Simulation summary

wurtzite GaN with 33.3% Zn and 16.7% Ta on the cation sublattice, no applied stress, one SQS realization with cell contents Ga₂₄Zn₁₆Ta₈N₄₈ by r2SCAN (remark: not checked against measurements) => a-axis lattice constant 3.267 Å, c lattice parameter 5.224 Å
rutile TiO₂, (100) film clamped to the lattice of IrO2, space group Pnn2, the ideal rutile cell's axes by LDA (remark: not checked against measurements) => a-axis lattice constant 4.485 Å, b lattice parameter 4.440 Å, unit cell parameter c 3.140 Å, volume per f.u. 31.25 Å³
hexagonal LaPdP (space group P6₃/mmc) by r2SCAN => cell parameter a 4.276 Å, unit-cell parameter c 8.011 Å [measured: a = 4.269, c = 7.909 Å (Ni2In type)]
wurtzite AlN doped with 16.7% La on the cation sites, with the dopants aligned in continuous columns along the c axis, Al₄₀La₈N₄₈ supercell, zero stress by r2SCAN (remark: not checked against measurements) => a-axis lattice constant 3.249 Å, c lattice parameter 5.194 Å
anatase TiO2, (001) film at -3% biaxial strain, space group I41/amd, the ideal anatase cell's axes a ≤ b by LDA (remark: not checked against measurements; its symmetry isn't settled) => a-axis lattice constant 3.630 Å, b lattice parameter 3.630 Å, unit cell parameter c 9.952 Å, volume per f.u. 32.79 Å³
a random zinc-blende Ga0.5Al0.5As alloy by r2SCAN => lattice parameter (a) 5.675 Å, average Al-As bond length 2.457 Å, average As-Ga bond length 2.458 Å
wurtzite AlN with 8.33% Ca and 8.33% Si on the cation sublattice, no applied stress, one SQS realization with cell contents Al₄₀Ca₄Si₄N₄₈ by r²SCAN+rVV10 (remark: not checked against measurements) => a-axis lattice constant 3.141 Å, c lattice parameter 5.034 Å
sphalerite-structure AlN:Yb (8.33 at.% of cations), no applied stress, one SQS realization with cell contents Al₄₄Yb₄N₄₈ by r2SCAN (remark: not checked against measurements) => a-axis lattice constant 4.435 Å